DFT results

Crystal & Case & Method & Remark & Binding energy to a neighbouring Hf vacancy (positive if they attract) [eV] & Activation energy of the vacancy hop relative to Hf's own (barrier difference less binding) [eV] \\
\hline
Hf-site Sb in amorphous Hf$_{41}$Si$_{11}$N$_{48}$ & arithmetic mean over sites & r2SCAN meta-GGA & not checked against measurements; a learned potential made the glass; some hops differ from the host atom's; only 2 sites gave a value; sites were chosen for an easy hop of the host's atom & -0.84 & 0.06 \\